| Crystal | Space group | Case | Theory | Remark | Result |
|---|---|---|---|---|---|
| La2NiAg | P4/mmm | - | DFT-PBEsol | - | density of states within about 0.2 eV of the Fermi level 1.094 states/eV per atom; mean Fermi velocity 3.622 10⁵ m/s; shear modulus (Hill average) 12.35 GPa; Young's modulus (Hill average) 34.76 GPa; elastic constant C11 86.28 GPa; elastic constant C12 53.01 GPa |
| BaNbNO2 | P4mm | - | DFT-HSE06 | - | calculated smallest direct gap 3.289 eV |
| CdInGaSe2Te2 | C2 | +2.4% strain applied along the [001] axis | DFT-r2SCAN | - | energy relative to the unstrained cell 1.623 meV/atom; uniaxial stress, positive in tension 0.701 GPa |
| IrCuAl6 | P4/mmm | - | PET-MAD-S 1.6 (machine-learned potential) | - | shear modulus (Hill average) 58.26 GPa; Young's modulus (Hill average) 151.6 GPa; elastic constant C11 207.5 GPa; elastic constant C12 94.00 GPa; elastic constant C13 85.46 GPa; elastic constant C33 196.1 GPa |
| Ta6NiPt3 | Amm2 | (100) biaxial strain, ε = +1.5% | optB86b-vdW | - | volume 17 Å³ per atom |
| diindium trioxide | C2/m | -3% strain applied along the [100] axis | r2SCAN+D4 | - | energy relative to the unstrained cell 4.075 meV/atom; uniaxial stress, positive in tension -3.531 GPa |
| Cu2ZnHfSe4 | I-4 | - | DFT-r2SCAN | - | mean electron mass 0.54 electron masses |
| Co4Ni | Immm | - | DFT-r2SCAN | - | calculated band gap 0.0 eV |
| Ti3PtSe8 | P-3m1 | - | BEEF-vdW | doubtful: it relaxed to a cell whose proportions differ from the given one's by over 8% | volume 24 Å³ per atom |
| Cs3Rb2CuSb2 | R-3m | sheared by +4.5% between the [0001] and [11-20] axes | DFT-HSE06 | - | calculated smallest direct gap 1.879 eV |
| Au7Si | Fm-3m | - | rSCAN | - | energy of formation 0.1 eV per atom |
| TaTiN2 | P321 | - | r2SCAN+SOC | - | volume 11 Å³ per atom |
| CsCl-type CoSi | Pm-3m | +0.5% uniaxial strain along [001] | PET-OMat-S (machine-learned potential) | - | energy relative to the unstrained cell 0.037 meV/atom; uniaxial stress, positive in tension 0.154 GPa |
| CdHg5Se3Te3 | P3m1 | - | Stillinger-Weber (force field) | - | bulk modulus 46 GPa |
| ordered Ba0.5Sr1.5MgSb2 | Cm | - | DFT (LDA) | - | volume 33 Å³ per atom |
| Ba2CaTe3 | P-3m1 | - | DFT-r2SCAN | - | bulk modulus 33 GPa |